Calculated properties

Within HSE06, cubic HfV3 in No. 225 is found to have a calculated band gap of 0.0 eV. Within PET-OMat-S (machine-learned potential), In2BAlSb2P2 in P1 is found to have a volume of 24 Å3/atom.